r2SCAN+rVV10 run on tetragonal In(101) deposited on orthorhombic CsPbBr3(010) finished: shortest film–substrate distance = 3.07 Å, interfacial dipole shift = -0.532 eV
r2SCAN+rVV10 run on P-3m1 Ta2C(0001) on F-43m BeS(110) finished: shortest film–substrate distance = 2.45 Å, interfacial dipole shift = 0.803 eV
r2SCAN+rVV10 run on cubic LaPb3(110) deposited on hexagonal AlN(11-20) finished: shortest film–substrate distance = 2.50 Å, interfacial dipole shift = -0.452 eV
r2SCAN+rVV10 run on hexagonal Ti2AlN(0001) deposited on tetragonal ZnSb2O6(101) finished: shortest film–substrate distance = 1.91 Å, interfacial dipole shift = -0.979 eV
r2SCAN+rVV10 run on cubic TiN(100) deposited on hexagonal K3Sb(10-10), lattice match 4 finished: shortest film–substrate distance = 2.95 Å, interfacial dipole shift = 0.958 eV
r2SCAN+rVV10 run on orthorhombic LaRh(010) deposited on cubic NaCl(100) finished: shortest film–substrate distance = 2.99 Å, interfacial dipole shift = 0.591 eV
r2SCAN+rVV10 run on cubic Pd(110) deposited on cubic AlSb(110), lattice match 2 finished: shortest film–substrate distance = 2.35 Å, interfacial dipole shift = 0.358 eV
r2SCAN+rVV10 run on Fm-3m Al(111) on Pnnm CaBr2(110) finished: shortest film–substrate distance = 3.07 Å, interfacial dipole shift = 0.210 eV